Calculated properties

Compound	Symmetry	Case	Functional	Remark	Result
ZnF2 adsorbed on Rh(111)	-	-	detailed balance with unit sticking on optB88-vdW//rev-vdW-DF2	the same calculation in rev-vdW-DF2 missed its lab check on binding energies; some starts fell apart, so it may be short-lived	log10 k_des (s⁻¹) at 200 °C 0.6; log10 k_des (s⁻¹) at 300 °C 3.0; log10 k_des (s⁻¹) at 400 °C 4.7
decomposition of adsorbed CH3C to adsorbed CH2C and adsorbed H on the silicon-terminated (10-11) face of hexagonal MoSi2	-	-	harmonic transition-state theory on r2SCAN+rVV10//rev-vdW-DF2	the same calculation in rev-vdW-DF2 missed its lab check on barriers	log10 k_fwd (s⁻¹) at 200 °C 9.0; log10 k_fwd (s⁻¹) at 300 °C 9.6; log10 k_fwd (s⁻¹) at 400 °C 10.0; base-10 logarithm of the per-site reverse rate constant in s⁻¹ at 300 °C and unit coverages 7.9
antipolar orthorhombic (Pbca) HfO2 with Pb on 3.12% of the cation sites and compensating vacancies on 1.56% of the O sites	-	stress-free, one quasi-random Hf31PbO63 cell	LDA	not checked against measurements	E − E_Pca2_1 -14.9 meV per formula unit
YRh5 intermetallic	No. 191	-	RPBE	not checked against measurements; the lattice has imaginary phonons at 295 K in one or more functionals	ballistic conductance per unit area across the (0001) plane 1.12 ×10¹⁵ S/m²; ballistic conductance per unit area across the (10-10) plane 0.855 ×10¹⁵ S/m²; ballistic conductance per unit area across the (11-20) plane 0.889 ×10¹⁵ S/m²; ballistic conductance per unit area across the (10-11) plane 1.09 ×10¹⁵ S/m²; ⟨G/A⟩ in the ballistic limit, averaged over all plane normals 1.01 ×10¹⁵ S/m²
disordered RuO2 layer on Ru(0001), with 3.8 OH per nm² (a model of ruthenium's native oxide)	-	reaction O-H* + Ru(tmm)(CO)3 → O-Ru(CO)3(tmm·H)* (Ru(tmm)(CO)3 = tricarbonyl(trimethylenemethane)ruthenium), 1.57 nm² cell	r2SCAN+rVV10	this method missed its lab check on barriers; a lower path may exist; includes a change of the surface's moments; one patch of a glass that a learned potential made; the adsorbed molecule has a nearly broken bond	reaction barrier from the adsorbed state 1.05 eV
gas-phase dissociation BMe2(PH3) → BMe2 + PH3	-	-	B2GP-PLYP-D3(BJ)//ωB97X-D3(BJ)	not checked against measurements	BDE at 0 K 0.90 eV
CHCHCHCCCHO* + O* -> CCHCHCCCHO* + OH* on Ir (211)	-	-	harmonic transition-state theory on RPBE//rev-vdW-DF2	-	log₁₀(k1/s⁻¹), forward step, per site with θ = 1 for each adsorbed reactant, T = 200 °C -10.5; log₁₀(k1/s⁻¹), forward step, per site with θ = 1 for each adsorbed reactant, T = 300 °C -6.4; log₁₀(k1/s⁻¹), forward step, per site with θ = 1 for each adsorbed reactant, T = 400 °C -3.5; base-10 logarithm of the per-site reverse rate constant in s⁻¹ at 300 °C and unit coverages -3.6
trisilylamine adsorbed on AlN(0001), with NH2 on three in four of the top Al atoms and NH3 on the rest	-	coverage 1.00 per nm², intact	HSE06-D3//r2SCAN+rVV10	not checked against measurements; the slab has an unscreened polarization field	adsorption energy E_ads (negative = exothermic) -0.61 eV